First-principles data

GGA-PBEsol predicts that MnFe4Co15 in P4/mmm has a mean density of states in a window of roughly ±0.4 eV centred on EF of 1.412 states/eV per atom, a spin polarisation of the electronic states near the Fermi level of -7.90 % and a maximum site-projected spin moment of 2.475 Bohr magnetons.
r²SCAN predicts that tetragonal SnPt5Mg in P4/mmm has a R(589 nm) of 61.04 %, a refractive index at 589 nm of 3.297, an extinction coefficient k at 589 nm of 3.923, a refractive index at 193 nm of 1.404 and an extinction coefficient k at 193 nm of 1.655.
r²SCAN gives orthorhombic ZnMg2As2 in Ibam (remark: doubtful: the gap is so narrow that the bands may be inverted) a hole conductivity effective mass (directional harmonic mean) of 0.313 m_e.
r²SCAN gives cubic InMn4BaO7 in F-43m a formation energy of -2.06 eV/atom.
MS2 predicts that alpha-molybdenum diboride has a mean density of states in a window of roughly ±0.2 eV centred on EF of 0.511 states/eV per atom and an average vF of 6.274 10⁵ m/s.
r²SCAN predicts that Ca2Ir4GaSi3 in P-4m2 has a density ρ of 9.812 g/cm^3, an average distance from each atom to its closest neighbor of 2.558 angstrom, a length of lattice vector a of 4.127 angstrom, a c lattice constant of 9.968 angstrom and a mean Ga-site bond distance (CN = 4) of 2.467 angstrom.
GGA-PBEsol gives rhombohedral CuAl2Co2 in R3m a density ρ of 6.537 g/cm^3, an average distance from each atom to its closest neighbor of 2.462 angstrom, a length of lattice vector a of 2.647 angstrom, a c lattice constant of 29.56 angstrom and a mean Al-site bond distance (CN = 12) of 2.568 angstrom.
HSE06 gives orthorhombic CuSr2F6 in Cmce (+0.5% uniaxial strain along [100]) a maximum site-projected spin moment of 0.804 Bohr magnetons.